Simulation summary

InP, He(i), in the lowest-lying minimum on its diffusion path by r2SCAN (remark: a rival form or path lies close; this method missed its lab check) → elastic dipole P at charge 0, with Pij = P δij (positive for expansion of the host) 1.7 eV
β-Ga2O3 (C2/m), vanadium (V, which isn't a vacancy) on Ga's site, in its lowest form at each charge by HSE06 (remark: the supercell may bias an open shell's anisotropy; its two charges lie on unlike sites or axes; not checked against measurements) → Fermi level above EV at which the stable charge state changes between +2 and +1, for a hydrostatic volume change of -1.5% 1.759 eV, Fermi level above EV at which the stable charge state changes between +2 and +1, for a hydrostatic volume change of +1.5% 1.871 eV, defect level E(+2/+1) − Ev, (001) biaxial strain of -2% 1.688 eV, defect level E(+2/+1) − Ev, (001) biaxial strain of +2% 1.873 eV, (+2/+1) charge transition level above the VBM at -1% strain under uniaxial stress along [100] 1.775 eV, (+2/+1) charge transition level above the VBM at +1% strain under uniaxial stress along [100] 1.855 eV
fluorinated monoclinic HfO2(-111) surface at a F coverage of 18.3 nm⁻², reaction Hf* + 4 F* + 4 CH3OH(g) → Hf vacancy + Hf(OCH3)4(g) + 4 HF(g) at a top Hf atom (originally bonded to 6 F; already out on the surface, 6.3 Å from its lattice site), reconstructed surface, 1.31 nm² cell by r2SCAN+rVV10 (remark: this method missed its lab check on which materials etch; the surface has many rebuilt forms, and lower ones may exist; the surface is metastable, as it has a lower form) → total reaction energy per atom removed 4.48 eV
the aqueous cleavage of the Ti-O bond of Ti(OH)3-OSi(OH)3 (a cluster model of a silicate of Ti) by H3PO4, 3 further explicit waters, etchant at 1 mol/L, a path on which the metal first binds the new group by LC-ωPBE-D3(BJ)/SMD//B3LYP-D4 (remark: this method missed its lab check; the metal has fewer neighbors than in many solids, so may react far more easily than its film; the metal may hold too few waters; ωB97M-V's barriers on metals are below measured ones; forms with a further bridge, which can be much lower, were left out) → ΔG‡(25 °C, largest rise from reactants or any earlier minimum) 42.5 kJ/mol, log10 of the reaction rate per bond in 1/s from the Eyring equation at 25 °C with 1 M etchant 5.3
non-crystalline In–Ga–Zn oxide with [In]:[Ga]:[Zn] = 1:4:1, Ga atom (bonded to 4 O; 2.76 Å from the defect) at interstitial H (charge -1; as H on metal; nearest metals Ga at 1.8 Å, In at 1.9 Å, Ga at 2.8 Å, Ga at 3.0 Å and Zn at 3.2 Å) by HSE06 on r2SCAN geometries (remark: such values missed their lab check; a learned potential made the glass; usually not the lowest form at this charge) → ⁷¹Ga C_Q 13.6 MHz
solid Hf(C9H19O4Si2)2(OSiMe3)2 (C9H19O4Si2 has SMILES C[Si](C)(C)OC(=O)C=C([O-])O[Si](C)(C)C), molecular crystal, space group C2/c, 2 formula units per primitive cell, hypothetical packing copied from the Zr analogue by PBE0-D4//rev-vdW-DF2 (remark: the same calculation in rev-vdW-DF2 missed its lab check on differences between like compounds; melting and decomposition are ignored; this method overstates metal-organics' vapor pressures, on average over tenfold) → log10(p_vap/Pa) at 25 °C -3.3, log10(p_vap/Pa) at 100 °C 1.9, log10(p_vap/Pa) at 150 °C 4.3, log10(p_vap/Pa) at 200 °C 6.2, temperature at which the vapour pressure of the solid reaches 1 Torr 378 K
monoclinic HfO2 (P21/c), interstitial Li by HSE06 (remark: a lower state may be missing; the carriers may be the host's own; the host's gap may be too narrow; this method missed its lab check) → (+1/0) level's depth below the conduction band minimum 0.28 eV
amorphous HfOF2 (a-HfOF2), reaction Hf(HCOO)* + 3 F* → Hf vacancy + HfF3(HCOO)(g) at a top Hf atom (originally bonded to 6 F), simulation cell with a 1.39 nm² cross-section parallel to the surface by r2SCAN+rVV10 (remark: not checked against measurements; one site of one small amorphous model) → etch product desorption energy 3.47 eV
loss of one H atom from adsorbed N(CH3)2 to the surface, forming CH3NCH2* and H*, on Al-terminated Ni2Al3(10-11) by harmonic transition-state theory on RPBE//rev-vdW-DF2 (remark: the barrier may be too low, as DFT didn't follow the whole path) → log10 of the forward rate coefficient in s⁻¹ at 200 °C 3.1, log10 of the forward rate coefficient in s⁻¹ at 300 °C 4.9, log10 of the forward rate coefficient in s⁻¹ at 400 °C 6.2, log₁₀(k_−1/s⁻¹), reverse step, per site with θ = 1 for each reacting adsorbate, T = 300 °C 2.9
bare (111)-oriented copper surface, surface Cu atom (bonded to 9 Cu, and to Cl of the adsorbate; level with the adsorbate-free surface's top heavy atom; one of 2 alike) beside intact adsorbed CCl4, at a coverage of 1.14/nm² by RPBE ΔSCF on r2SCAN+rVV10 geometries (remark: its lab check passed, but had no case like this; at best metastable, as a reacted form is lower) → Cu 2p3/2 core-level binding energy relative to EF (calibrated against one experimental peak) 932.63 eV, XPS chemical shift of Cu 2p3/2 from the substrate component -0.18 eV
regular Si–O bond near the interface between amorphous SiO2 and amorphous Al2O3 on top of it, 0.4 Å into the amorphous Al2O3 from interface 1, total charge 0, reaction: among the atoms of Si-O + a free H atom, a step that breaks Al-O, Al-O and Al-O and forms Al-O and O-H by LC-ωPBE + transition-state theory with a kT/h prefactor (remark: one path at one site in one model; a more direct path may be much lower; not checked against measurements) → log10 of the ZPE-corrected forward rate constant in s⁻¹ at 125 °C -14.9, log10 of the ZPE-corrected forward rate constant in s⁻¹ at 400 °C -3.3, log10(k_reverse [s⁻¹]) at 125 °C, incl. ZPE 2.6, log10(k_reverse [s⁻¹]) at 400 °C, incl. ZPE 7.1
aqueous-phase scission of the silicon–oxygen bond in Si(OH)3-OSi(OH)3 (a molecular model for SiO2) by H3PO4, plus 4 explicit H2O, etchant conc. 1 M, proceeding associatively on a path other than the lowest found by PBE0-D3(BJ)/SMD//B3LYP-D4 (remark: this method missed its lab check) → ΔG‡(25 °C, largest rise from reactants or any earlier minimum) 64.7 kJ/mol
Si4O5N2 in non-crystalline form, reaction Si-O + HCl → Si-Cl + H-O of one molecule with one Si-O bond, in the activated complex formed at one typical bond 1.62 Å long, with 3 O and 1 N around the attacked silicon and 2 Si around the outgoing oxygen at 124° to the bond by r2SCAN+rVV10 (remark: a learned potential made the glass; the attacked bond doesn't fully break) → partial-Hessian imaginary frequency (remaining host atoms fixed) 249 cm⁻¹, Si–O distance (attacked atom to leaving atom) 1.85 Å, distance of the molecule's chlorine atom from the attacked silicon atom 2.21 Å, Cl(molecule)–H(transferred) distance 2.99 Å, separation between the departing oxygen and the hydrogen being transferred 0.97 Å
Si, Se(Si)-B(Si) associate, net spin moment: 0 μB for charge +1, 1 μB for charge 0 by r2SCAN → offset ΔQ of the potential energy curve minima for charge states +1 and 0 0.41 amu^½ Å, max. atomic displacement, +1/0 0.02 Å
a shorted capacitor of wurtzite Al0.67Sc0.33N (0001) between Ti-ended TiN(111) electrodes, 8 cation planes thick, ordered alloy with zigzag chains of the rarer cation, rock-salt TiN strained to fit the film, abrupt single-domain model, with Nb in place of the metal of the electrode's first plane at its top interface, polarized toward the top interface by LDA on r2SCAN+rVV10 geometries (remark: not checked against measurements; the electrode is strained by up to 5.6%) → n-type barrier-height shift at the top interface compared with the unmodified one -0.11 eV
cyclo[CH2CH2CH2CH2CH2CH2CH2CH2]* + * → cyclo[CH2CH2CH2CH2CH2CH2CH2CH]* + H* over Ir(100) by harmonic transition-state theory on rev-vdW-DF2 (remark: this method missed its lab check on barriers) → log10 of the forward rate coefficient in s⁻¹ at 200 °C 9.0, log10 of the forward rate coefficient in s⁻¹ at 300 °C 9.6, log10 of the forward rate coefficient in s⁻¹ at 400 °C 10.1, log₁₀(k_−1/s⁻¹), reverse step, per site with θ = 1 for each reacting adsorbate, T = 300 °C 6.4, log10 γ at 300 °C, γ = reaction probability per gas-surface collision -0.1
gas-phase dissociative ionization e⁻ + V(NtBu)Cl3 → V(NtBu)Cl2 + Cl⁺ + 2 e⁻ by r2SCAN-D4//ωB97X-D3(BJ) (remark: not checked against measurements; the double hybrid and the other functionals disagree) → thermochemical threshold Eth(0 K) 16.85 eV
one Cl atom on a free-standing h-BN monolayer with a single-hexagon pore (six atoms removed), each of the 6 pore-edge atoms saturated by one H by transition-state theory on RPBE-D3(0) on r2SCAN+rVV10 geometries (remark: not checked against measurements; rough, by a factor of ten or more; no tunnelling) → log₁₀(k/s⁻¹) for through-sheet barrier crossing from the landing site at 25 °C 0.6, log₁₀(k/s⁻¹) for through-sheet barrier crossing from the landing site at 400 °C 7.4
GaAs, v(As)-Mg(Ga) associate, charge +1, spin 1/2, about C3v symmetry, nucleus: Ga with 4 As at 2.47 to 2.49 Å, 3.82 Å from the atom with the most spin, mean of 3 alike by DD-PBE0 on HSE06 geometries (remark: this charge is never the stable one; not fully relaxed) → site spin magnetisation (Voronoi-cell integration) 0.006 electrons
Si3Ge:C (P-4m2, [C] = 1.9×10²⁰ cm⁻³, 0.521% of Si sites), ordered alloy, neutral-dopant supercell, site adjacent to 4 Si atoms, cell held at the pristine r2SCAN lattice, -42m point symmetry at the site, spin-orbit coupling omitted by TASK on r2SCAN geometries (remark: not checked against measurements; another form is close in energy, and other methods may prefer it) → number of mobile carriers per dopant in the bands of the host 0.00
SiO2-on-GaN heterostructure with (1-100) substrate orientation, O atom (bonded to 1 Si at 1.60 Å and 1 Ga at 1.84 Å with an angle of 129°; 2.9 Å from the defect's centre; 1.0 Å into the amorphous SiO2 from the interface) at an N vacancy (charge -1; 0.6 Å into the GaN from the interface) in a stack by PBEsol ΔSCF on HSE06 geometries (remark: atoms' shifts narrowly missed their lab check; one small model of the interface) → O 1s core-level shift (CLS) referenced to the same atom in the defect-free cell -0.68 eV, O 1s binding-energy shift excluding final-state screening, vs. the same atom with no defect -0.51 eV, final-state relaxation contribution to the O 1s BE shift vs. the same atom with no defect -0.17 eV
a-SiO2 with 4.1 F atoms/nm², etch step (*O)2SiF2 + HF(g) → (*O)SiF3 + *OH (HF breaking the Si-O back bond; once the site has reacted with 1 HF), site: Si, initial bonds: F 1.56 Å, F 1.57 Å, O 1.60 Å, O 1.60 Å, bond broken: 1.60 Å, cell area: 1.45 nm² by r2SCAN+rVV10 (remark: this method missed its lab check on barriers; one patch of a glass that a learned potential made; one site of one small amorphous model; the surface is metastable, as it has a lower form) → barrier height ΔE‡ above the adsorbed pre-reaction complex 1.09 eV, ETS (relative to separated reactants) 0.64 eV, reverse barrier 1.11 eV, Ea,overall (largest value of later-state energy minus earlier-state energy) 1.09 eV
non-crystalline In–Ga–Zn oxide with [In]:[Ga]:[Zn] = 2:3:1, Ga atom (with a share of the trapped electrons; neighbours O at 1.89, 1.91 and 2.01 Å; nearest metal Ga at 2.60 Å; 1.58 Å from the defect) at an O vacancy with one H 2.1 Å away (charge -1; as H on metal; the missing O was bonded to 1 In and 2 Ga; the metals nearest to the vacant site are Ga at 1.6 Å, Ga at 1.6 Å, In at 2.3 Å, Ga at 3.5 Å and Ga at 3.8 Å) by LAK on r2SCAN geometries (remark: such values missed their lab check; a learned potential made the glass; metals trap two of the electrons, and in HSE06 such forms are almost never as stable as charge +1) → ⁷¹Ga C_Q -23.2 MHz, ηQ 0.78
a single W adatom on Ta(110) with Mg in a quarter of its top layer by r2SCAN+rVV10 (remark: not checked against measurements; the search for paths was incomplete; the adatom is metastable, as it's lower once it enters or rearranges the surface; a saddle lies slightly off the traced path; the added element's arrangement is assumed) → adatom migration barrier for hopping in the most favourable direction 1.952 eV